Formula & Symmetry & System & Functional & Remark & Result \\
\hline
SnCdCu$_2$(11-20) surface & P-6m2 & 4.2-Å-thick slab & GGA-PBE & - & electronic density of states near the Fermi level (within about 0.2 eV) 0.683 states/eV per atom \\
Nb$_2$Hf(11-20) surface & P-3m1 & 4.7-Å-thick slab & r2SCAN+rVV10 & doubtful & electronic density of states near the Fermi level (within about 0.2 eV) 1.271 states/eV per atom \\
2H-vanadium disulfide & P6$_3$/mmc & - & rev-vdW-DF2 & - & electronic density of states near the Fermi level (within about 0.2 eV) 0.570 states/eV per atom; spin polarization P close to the Fermi level -29.65 %; maximum local spin moment 0.671 Bohr magnetons \\
CoRh & - & slab model of the (100) surface, ~8 Å slab cut parallel to {0001} of the hexagonal parent structure, with Al occupying the outermost Co sites & GGA-PBE & - & electronic density of states near the Fermi level (within about 0.2 eV) 1.092 states/eV per atom; spin polarization P close to the Fermi level -26.29 %; maximum local spin moment 1.708 Bohr magnetons \\
GST124(10-11) surface & R-3m & 7.3-Å-thick slab & GGA-PBEsol & - & electronic density of states near the Fermi level (within about 0.2 eV) 0.504 states/eV per atom \\
L12 Ga$_3$Lu(111) surface & - & 12.0-Å-thick slab & GGA-PBEsol & - & electronic density of states near the Fermi level (within about 0.2 eV) 0.359 states/eV per atom \\
Y2PtZn & P4/mmm & (110) surface, 10.1 Å film & GGA-PBEsol & - & electronic density of states near the Fermi level (within about 0.2 eV) 0.806 states/eV per atom \\
W$_3$GeSi$_5$(100) surface & Fmm2 & 6.8-Å-thick slab & r2SCAN+SOC & - & electronic density of states near the Fermi level (within about 0.2 eV) 0.658 states/eV per atom \\
Ag$_2$Y$_3$ & - & slab model of the (100) surface, around 8 angstroms thick, outermost silver swapped out for lithium & GGA-PBE & - & electronic density of states near the Fermi level (within about 0.2 eV) 1.349 states/eV per atom \\
TiBeB(11-20) surface & P-6m2 & 9.8-Å-thick slab & GGA-PBE & - & electronic density of states near the Fermi level (within about 0.2 eV) 0.588 states/eV per atom \\
Cu$_5$Ni(010) surface & C2/m & 7.5-Å-thick slab & LDA & doubtful & electronic density of states near the Fermi level (within about 0.2 eV) 0.454 states/eV per atom \\
Pt2Mo-type Ni$_2$V(001) surface & - & 11.3-Å-thick slab & GGA-PBE & - & electronic density of states near the Fermi level (within about 0.2 eV) 1.200 states/eV per atom \\